First-principles data

[PBE+D3(BJ)] S₄VW (P6̄m2): net magnetization = 0.13 μB per atom
[PBEsol] CsH₃Mn (Pm3̄m): atomic volume = 13.9 Å3/atom